Simulation summary

hydroxylated monoclinic HfO2 (-111) facet with 2.3 terminal OH and 2.3 μ-OH groups per nm², surface Hf atom (bonded to 6 O, and to F of the adsorbate; 1.8 Å below the adsorbate-free surface's top heavy atom; one of 2 alike) beside intact adsorbed TiF4, adsorption density 0.76 nm⁻² by PBEsol ΔSCF on r2SCAN+rVV10 geometries (remark: its lab check passed, but had no case like this; less sure for a transition metal in a compound) -> Hf 4f7/2 core-level shift with respect to the substrate line 0.19 eV